Calculated properties

one Ti atom replacing one Si atom 4.4 Å under the Si-terminated (112) face of MoSi<sub>2</sub> in its tetragonal form | rev-vdW-DF2 | signed vertical distance of Ti above the clean slab's top atoms: -4.03 angstrom | shift of Ti from its lattice site: 0.32 angstrom | minimum Ti–Mo interatomic distance: 2.53 angstrom | minimum Ti–Si interatomic distance: 2.64 angstrom | Bader charge of the titanium atom: 1.14 e | maximum relaxation distance of any host atom: 0.29 angstrom